Within HSE06, Rh on Ga's site in β-Ga2O3 [C2/m] (on the Ga site with 6 O neighbours at a mean 2.00 Å, net spin 1 μB at charge +1 and 0 μB at charge 0) is found to have a (+/0) donor level above the valence band of 1.52 eV and a donor ionization energy (+/0) of 2.69 eV.
Within G0W0@r²SCAN + r²SCAN+rVV10 relaxation energies, phosphorus in an interstitial position (P_i) in ordered Mg0.5Zn0.5Se [P-4m2] (an ordered alloy) (remark: a lower state may be missing; the host's gap may be too narrow; not converged with the cell's size; not checked against measurements) is found to have a (+/0) donor level above the valence band of 1.85 eV and an acceptor ionization energy (0/-) of 2.05 eV.
The sulfur-sulfur pair (S_Si–S_Si) in diamond cubic Si [Fd-3m] (net spin 0 μB at charge +2 and 1 μB at charge +1) was studied in r2SCAN (remark: depends on the cell's size; this method missed its lab check), where its (2+/+) double donor level above the valence band equals 0.44 eV and its (2+/+) double donor level below the conduction band equals 0.34 eV.
Pt adsorbed on free-standing monolayer 1T-HfSe2 was studied in HSE06 (remark: depends on the cell's size; such values missed their lab check), where its (2+/+) double donor level above the valence band equals -0.30 eV, its (2+/+) double donor level below the conduction band equals 1.67 eV, its (+2/+1) charge transition level relative to the vacuum level equals -6.44 eV, its (+/0) donor level above the valence band equals -0.02 eV, its donor ionization energy (+/0) equals 1.38 eV and its (+1/0) charge transition level relative to the vacuum level equals -6.15 eV.
Within G0W0@r²SCAN + r²SCAN+rVV10 relaxation energies, tellurium-site tin (Sn_Te) in ordered Mg0.75Cd0.25Te [P-43m] (an ordered alloy) (remark: spin-orbit coupling matters here, and is left out; a charge may not be stable; the host's gap may be too narrow; not converged with the cell's size; not checked against measurements) is found to have a (-/2-) double acceptor level above the valence band of 2.85 eV.
Within dielectric-dependent range-separated hybrid r²SCAN, a single F atom adsorbed on a free-standing 2H-MoS2 monolayer at +2% biaxial strain (remark: such values missed their lab check) is found to have a (+/0) donor level above the valence band of 0.98 eV, a donor ionization energy (+/0) of 1.25 eV, a (+1/0) charge transition level relative to the vacuum level of -5.52 eV, an acceptor ionization energy (0/-) of 1.54 eV, a (0/-) acceptor level below the conduction band of 0.69 eV and a (0/-1) charge transition level relative to the vacuum level of -4.96 eV.
Interstitial P in tetragonal BaTiO3 [P4mm] was studied in HSE06 (remark: the perfect host is probably unstable at 0 K; a lower state may be missing; not converged with the cell's size; a charge may not be stable; the host's gap is unsure; this method missed its lab check), where its (2+/-) transition level above the valence band equals 3.34 eV and its (2+/-) transition level below the conduction band equals 0.00 eV.
Within DD-r²SCAN, the lithium-lithium pair (Li_Mg–Li_Mg) in B1 MgO (in its lowest form at each charge) (remark: not checked against measurements) is found to have an acceptor ionization energy (0/-) of 1.67 eV, a d(ET − EV)/dp, 0/-1 level of -3 meV/GPa and a shift per unit pressure of the (0/-1) trap depth measured from the conduction band edge, EC − ET of 68 meV/GPa.